Calculated properties

We ran MS2 on a sheet of Mo2S3Se (on the lattice of Sn2S3Se) (remark: doubtful) and found that its work function is 5.50 eV.

We ran GW (G0W0 from PBE) on ordered Ga0.5Al0.5N (space group P3m1, No. 156) and found that its calculated band gap is 4.12 eV.

We ran SCAN on NbOsO4 (space group Cmmm, No. 65) (remark: doubtful: it includes the strain energy of another functional's geometry) and found that its formation energy is -1.78 eV/atom.

When Ni4AgCuSn2 (space group P4/mmm) (+1.5% shear strain between [100] and [001]) is calculated with PET-OMAD-S (machine-learned potential), the energy relative to the unstrained cell is 0.883 meV/atom and the shear stress is 1.396 GPa.

When LaLuO2S (space group P3m1, No. 156) (+0.75% biaxial strain in the (0001) plane) is calculated with SevenNet-l3i5 (machine-learned potential) (remark: without LO-TO splitting), the highest zone-center phonon is 681 cm-1.

We ran rigid-ion Morse (force field) on Mg3NiO4 (space group Pm-3m, No. 221) and found that its volume is 9.4 Å³/atom.

When HfZrNb2O8 (space group P-4m2) (-3% biaxial strain in the (001) plane) is calculated with SevenNet-0 (machine-learned potential), the energy relative to the unstrained cell is 26.41 meV/atom and the mean in-plane stress, positive in tension is -12.73 GPa.

When YInAlN3 (space group C2/m, No. 12) is calculated with GGA-PBEsol, the mean distance from the In site to its 6 nearest neighbours is 2.310 Å.